Computed values

crystal	system	method	remark	C_Q (e²qQ/h) of ¹¹⁵In [MHz]
InGaZnO$_4$ in a low-density amorphous state at 5.24 g/cm³	In atom (bonded to 5 O at 2.02 to 2.53 Å), quenched, defect-free, sample ID 3	r2SCAN with semicore states	such values missed their lab check, which had only other elements; a learned potential made the glass	-422